trigonal PbNa$_{2}$S$_{2}$ in P$\bar{3}$m1 | DFT (r2SCAN) | average volume per atom: 24 Å³ per atom
monoclinic VS in P2/c | r2SCAN+rVV10 | E$_{f}$: -1.3 eV per atom [experiment: VS (B8, P63/mmc): formation enthalpy = -188 kJ/mol, or -0.974 eV/atom (298 K)]
trigonal In$_{2}$Ta$_{7}$C$_{6}$ in P$\bar{3}$m1 | DFT (r2SCAN) | mass density: 13.24 g/cm^3 | formation energy with respect to competing phases: 30 meV atom⁻¹ | cohesive energy per atom: 7.67 eV per atom | Fermi-level density of states: 0.26 per eV per atom
RaCd30S31 in R-3 | DFT (r2SCAN) | mass density: 5.93 g/cm^3 | formation energy with respect to competing phases: 95 meV atom⁻¹ | cohesive energy per atom: 2.78 eV per atom
hexagonal Cd$_{10}$Ag$_{11}$Rb$_{3}$ in P$\bar{6}$ | r2SCAN+rVV10 | weighted surface energy of the Wulff shape: 0.29 J m⁻² | fraction of the Wulff shape covered by the predominant {hkl} family: 68 % | flatness of the crystal's equilibrium form: 4.2 | elongation of the Wulff shape: 1 | sphericity of the equilibrium crystal shape: 0.66 | ΔE$_{f}$ (5 nm particle): 0.061 eV per atom
orthorhombic Cu$_{24}$Ge$_{7}$Te in Imm2, dilute Te impurity | DFT (r2SCAN) | dopant solution energy: 1.10 eV | dopant solution energy at the solubility limit: 1.38 eV | volume change per dopant atom: 10.7 Å^3 | dopant–vacancy binding energy: 0.38 eV
cubic Sc$_{2}$NiMgTe$_{4}$ in Fd$\bar{3}$m | r2SCAN+rVV10 | E$_{f}$: -1.0 eV per atom
LaOI in P4/nmm | PBEsol ΔSCF | Stokes shift ΔS for Ce³⁺ ions: 0.20 eV
tetragonal Co$_{5}$MnHf$_{2}$B$_{2}$ in P4/mbm | DFT (r2SCAN) | shear elastic modulus: 134 GPa | Young modulus: 333 GPa
orthorhombic GaTi$_{4}$Hf$_{2}$CsSi$_{9}$Te$_{2}$ in Pmm2 | r2SCAN+rVV10 | shear elastic modulus: 74 GPa | Young modulus: 177 GPa
rhombohedral IrRu$_{3}$Y$_{2}$ in R$\bar{3}$m, (20$\bar{2}$5)-oriented surface | DFT (r2SCAN) | γ$_{surf}$: 2.1 J m⁻²
CuMg2InS4 in I-42m | DFT (r2SCAN) | mass density: 3.36 g/cm^3 | formation energy with respect to competing phases: 28 meV atom⁻¹ | cohesive energy per atom: 3.82 eV per atom